Simulation summary

## clean (111) surface of rhodium, Si atom (bonded to N and 3 C; one of 2 alike) of intact adsorbed SiMe3(NHSiMe3), coverage = 1.01/nm2
r2SCAN+rVV10 results
remark: at best metastable, as a reacted form is lower
bond length Si-N: 1.74 Å
bond length Si-C: 1.87 Å
height above the adsorbate-free surface's top heavy atom: 4.0 Å

## rhombohedral yttrium oxide fluoride, yttrium-site tungsten (WY)
r2SCAN with HSE06 band edges results
zero phonon line (hole capture at charge +1): 3.37 eV
relaxation energy (hole capture at charge +1): 1.34 eV
mean phonon energy (hole capture at charge +1): 71 meV
lower bound on the Huang Rhys factor (hole capture at charge +1): 18.8
classical barrier to nonradiative capture (hole capture at charge +1): 0.77 eV
emission width at 300 K (hole capture at charge +1): 0.77 eV

## T-phase (P42/nmc) Hf₀.₅Zr₀.₅O₂ (112) film with 8 layers of metal ions and vacuum on both sides, indexed on a 3.6 × 3.6 × 5.2 Å cell, Hf and Zr in alternate planes, in-plane lattice relaxed, with areas as cut, bare
r2SCAN+rVV10 results
remark: not checked against measurements
energy of the crystal that it was cut from relative to the bulk monoclinic (P21/c) phase: 94.9 meV per cation

## Ge–Te bond scission in GeH₂(OH)-TeGeH₃, a molecular model of GeTe, via acidic hydrolysis with H₃O⁺ in water, adduct-free direct pathway, 1 M etchant, 3 added explicit waters
ωB97M-V/SMD//B3LYP-D4 results
remark: this method missed its lab check; probably too high, as the hydronium must stay beside the bond
Gibbs energy barrier at 25 °C (largest rise from the reactants or any minimum reached first): 106.5 kJ/mol
log10 of the Eyring rate per bond in s⁻¹ (25 °C, 1 mol/L of etchant): -5.9
log10 of the second-order Eyring rate constant per bond in L mol⁻¹ s⁻¹ (25 °C, dilute limit): -5.9